* RaAg2SiS4 in I222, orthorhombic, under +1.2% shear between [010] and [001]: r²SCAN direction-averaged hole mass m_h (harmonic mean) 0.477 m_0, E(ε) − E(0) 0.112 meV/atom, σ_shear 0.145 GPa